{"compound": "substitutional Cl at the O site in low-density amorphous InGaZnO4 (ρ = 5.53 g/cm³)", "system": "site mean", "method": "HISS + transition-state theory with r2SCAN prefactors", "remark": "a learned potential made the glass; not checked against measurements; a lower hop is often missed; one hop doesn't show how mobile it is", "lg of the lowest-barrier Cl migration-hop rate in s⁻¹, charge +1, at 100 °C": -1.5, "lg of the lowest-barrier Cl migration-hop rate in s⁻¹, charge +1, at 250 °C": 2.7, "lg of the lowest-barrier Cl migration-hop rate in s⁻¹, charge +1, at 400 °C": 5.0}
{"compound": "Pt2Al3", "space_group": "P-3m1", "system": "isolated 0.42 nm thick (01-12) slab, 6-atomic-layer-thick film", "method": "RPBE on rescaled r2SCAN geometries", "DOS at E_F [states/(eV atom)]": 0.464}
{"compound": "(101) surface of α-cristobalite SiO2 with 4.9 Q³ silanols per nm²", "system": "reaction O-SnCl3* + H2O → O-SnCl2(OH)* + HCl (co-reactant's ligand exchange; following O-H* + SnCl4 → O-SnCl3* + HCl; the grafted Sn is bonded to one O of the surface), 1.63 nm² supercell", "method": "transition-state theory on HSE06-D3(BJ)//r2SCAN+rVV10 with a CCSD(T) cluster correction", "remark": "r2SCAN+rVV10 missed its lab check on barriers; the products lie above the transition state", "lg(r/s⁻¹) per vacant site for reaction from the gas phase at 200 °C and 1 Torr": 1.4, "lg(r/s⁻¹) per vacant site for reaction from the gas phase at 300 °C and 1 Torr": 1.4, "lg(r/s⁻¹) per vacant site for reaction from the gas phase at 400 °C and 1 Torr": 1.4, "log10 surface reaction rate constant (s⁻¹, from the adsorbed state, 100 °C)": -0.1, "log10 surface reaction rate constant (s⁻¹, from the adsorbed state, 200 °C)": 2.5, "log10 surface reaction rate constant (s⁻¹, from the adsorbed state, 300 °C)": 4.2}
{"compound": "interstitial H at the (110) twin boundary in monoclinic HfO2", "system": "most stable site, charge +1, one solute atom per 1.15 nm²", "method": "r2SCAN meta-GGA", "remark": "no finite-size charge correction", "r_min(H–O) measured from the solute [Å]": 0.97, "H solute charge from Bader analysis [e]": 0.57, "Voronoi cell volume of the H solute [Å3]": 9.0}
{"compound": "O vacancy with added H near the amorphous HfO2/amorphous InGaZnO4 interface", "system": "1.9 angstroms inside the HfO2 (amorphous) from interface 1", "method": "r2SCAN meta-GGA", "remark": "one site in one model; includes a wider rearrangement of the stack; a lower structure may be missing; the passivant doesn't stay bonded at the defect; not checked against measurements", "passivation reaction energy referenced to H2 molecules, with the Fermi level at mid-gap of amorphous InGaZnO4 (negative = exothermic) [eV]": -1.99}
{"compound": "PtAl2", "space_group": "Fm-3m", "system": "isolated 1.46 nm thick (110) slab, 7-layer slab at 300 K, current in the [1-10] direction, from site projections within atomic spheres", "method": "r2SCAN meta-GGA", "relative contribution of atomic layer 1 from the top (aluminum and platinum) to the ballistic conductance [%]": 14.7, "relative contribution of atomic layer 2 from the top (aluminum and platinum) to the ballistic conductance [%]": 14.1, "relative contribution of atomic layer 3 from the top (aluminum and platinum) to the ballistic conductance [%]": 14.2, "relative contribution of atomic layer 4 from the top (aluminum and platinum) to the ballistic conductance [%]": 14.0}
{"compound": "diamond cubic Si", "space_group": "Fd-3m", "system": "substitutional Pt dopant complexed with a substitutional Ga dopant (PtSi–GaSi), charge 0, spin 1/2, about Cs symmetry, nucleus: Si with 1 Pt at 2.33 Å and 3 Si at 2.35 to 2.39 Å, 2.33 Å from the atom with the most spin, mean of 2 alike", "method": "HSE06 hybrid DFT", "remark": "the isotropic part lacks core polarization", "eigenvalue of A(²⁹Si) closest to zero [MHz]": -11.9, "²⁹Si A-tensor principal component of second-largest magnitude [MHz]": -13.6, "²⁹Si HF tensor principal value A_ii (largest in magnitude) [MHz]": -32.1}
{"compound": "(110) ZnF2 with one additional ZnF2 unit", "system": "ligand transfer F* + AlCl(CH3)2 → CH3* + AlFCl(CH3), which hands CH3 to the added Zn atom (originally bonded to 5 F), 1.65 nm² surface cell", "method": "ωB97M-V//r2SCAN+rVV10", "remark": "not checked against measurements", "energy of the most strongly bound state found relative to the separated reactants [eV]": -3.32}